First-principles data

With HSE06 ΔSCF on r2SCAN geometries, we obtain for Si on Hf's site next to interstitial N in monoclinic HfO2 (P21/c) (charge +3, atom: N with 3 O at 1.37 to 1.44 Å, 1 Si at 1.87 Å and 1 Hf at 2.76 Å, part of the defect) (remark: such values missed their lab check) a core-level N 1s binding-energy shift (relative to N on O's site at charge -1) of 10.76 eV.
Calculations on an N atom (in C9H22N3, which has no bond to the surface; bonded to H and 2 C; donating an H bond to O) of reacted N,N'-diisopropyl-N'',N''-dimethylguanidine (turned into C9H22N3 (with H from the slab, with no bond to the surface)) on silanol-terminated SiO2 (α-cristobalite, (101) face) with 4.9 single ≡Si–OH sites per nm² (coverage = 0.61/nm2) with PBEsol ΔSCF on r2SCAN+rVV10 geometries (remark: not checked against measurements; other products may be lower) yield a core-level N 1s binding-energy shift (relative to N bonded to H and 2 C in gaseous Hguan) of 0.53 eV.
With HSE06 ΔSCF on r2SCAN geometries, we obtain for Al on Si's site next to interstitial O in β-Si3N4 (P63/m) (charge -1, atom: N with 1 O at 1.51 Å, 2 Si at 1.74 Å and 1 Al at 1.95 Å, 1.5 Å from the defect) (remark: such values missed their lab check) a core-level N 1s binding-energy shift (relative to the same site in the perfect crystal) of 1.13 eV and a core-level N 1s binding-energy shift (relative to the mean over N's sites in the perfect crystal) of 1.23 eV.
With r2SCAN ΔSCF, we obtain for a substitutional germanium impurity at the aluminum site in wurtzite AlN (P63mc, no. 186) (charge -1, atom: N with 3 Al at 1.86 to 1.88 Å and 1 Ge at 2.02 Å, 2.0 Å from the defect) (remark: such values missed their lab check) a core-level N 1s binding-energy shift (relative to the perfect crystal) of -0.72 eV, an initial-state part of the N 1s shift (relative to the perfect crystal) of -0.31 eV and a final-state (screening) part of the N 1s shift (relative to the perfect crystal) of -0.41 eV.
With PBEsol ΔSCF on r2SCAN geometries, we obtain for B on Si's site next to interstitial H in Si2N2O (Cmc21) (charge 0, atom: N with 1 B at 1.49 Å and 2 Si at 1.74 to 1.75 Å, 1.5 Å from the defect) (remark: such values missed their lab check) a core-level N 1s binding-energy shift (relative to the perfect crystal) of 0.12 eV.
Calculations on a pair made of a substitutional boron impurity at the gallium site and a fluorine interstitial defect in wurtzite GaN (P63mc, no. 186) (charge -1, atom: N with 1 B at 1.63 Å and 3 Ga at 1.93 to 2.01 Å, 1.6 Å from the defect) with HSE06 ΔSCF on r2SCAN geometries (remark: such values missed their lab check) yield a core-level N 1s binding-energy shift (relative to the perfect crystal) of -0.14 eV.
With HSE06 ΔSCF on r2SCAN+rVV10 geometries, we obtain for an N atom (in C6H18N3Sn; bonded to 2 C and Sn; one of 3 alike) of reacted Sn(NMe2)4 (split into C6H18N3Sn (on Ge) and C2H6N (on Si)) on Si0.5Ge0.5(100)(2×1) surface with one hydrogen atom bonded to each end of every dimer (coverage = 0.82/nm2) (remark: not checked against measurements; one random arrangement of the alloy; other products may be lower) a core-level N 1s binding-energy shift (relative to N bonded to 2 C and Sn in gaseous Sn(NMe2)4) of -1.12 eV.
With r2SCAN ΔSCF on r2SCAN+rVV10 geometries, we obtain for an N atom (in C9H24HfN3; bonded to 2 C and Hf, and to Zn of the surface; one of 2 alike) of the adsorbed product of the step Hf(NEtMe)4 → Hf(NEtMe)3* + NEtMe* on bare wurtzite ZnO(10-10) (coverage 0.75 per nm²) (remark: not checked against measurements; the product may have lower forms) a core-level N 1s binding-energy shift (relative to N bonded to 2 C and Hf in gaseous Hf(NEtMe)4) of 0.70 eV, an initial-state part of the N 1s shift (relative to N bonded to 2 C and Hf in gaseous Hf(NEtMe)4) of 1.78 eV and a final-state (screening) part of the N 1s shift (relative to N bonded to 2 C and Hf in gaseous Hf(NEtMe)4) of -1.08 eV.
Calculations on F on O's site next to N on O's site in InGaZnO4 (P2/m) (Ga and Zn ordered in rows, charge 0, on the O site with 2 Ga at 1.88 to 2.15 Å and 2 Zn at 1.97 Å and the O site with 2 Ga at 1.89 to 1.90 Å and 2 Zn at 1.99 to 2.34 Å, atom: N with 2 Ga at 1.86 to 1.90 Å and 2 Zn at 1.96 to 2.02 Å, part of the defect) with r2SCAN ΔSCF (remark: such values missed their lab check) yield a core-level N 1s binding-energy shift (relative to N on O's site at charge -1) of 0.73 eV, an initial-state part of the N 1s shift (relative to N on O's site at charge -1) of 0.73 eV and a final-state (screening) part of the N 1s shift (relative to N on O's site at charge -1) of 0.00 eV.
With r2SCAN ΔSCF, we obtain for a substitutional nitrogen impurity in diamond cubic Si (charge +1, atom: N with 4 Si at 2.02 to 2.03 Å, part of the defect) (remark: such values missed their lab check; one k-point can split like atoms by about 0.3 eV; less sure, as charge may have moved towards the hole) a core-level N 1s binding-energy shift (relative to N on Si's site at charge -1) of 2.16 eV and a final-state (screening) part of the N 1s shift (relative to N on Si's site at charge -1) of -0.37 eV.
With RPBE ΔSCF on r2SCAN+rVV10 geometries, we obtain for an N atom (bonded to N and C, and to Al of the surface) of intact adsorbed benzotriazole on bare NiAl(110) (coverage 1.08 per nm²) (remark: not checked against measurements) a core-level N 1s binding-energy shift (relative to N bonded to N and C in gaseous benzotriazole, after adding the adsorbate-free surface's work function) of -0.94 eV.
Calculations on an N atom (bonded to 3 Ga at 1.95 to 1.97 Å and 1 Hf at 2.29 Å; 0.9 Å into the GaN from the interface at the N face (000-1) of GaN) in a stack of HfO2/GaN(0001) with r2SCAN ΔSCF on HSE06 geometries (remark: atoms' shifts narrowly missed their lab check; one small model of the interface) yield a core-level N 1s binding-energy shift (relative to the mean line inside the GaN) of -0.35 eV.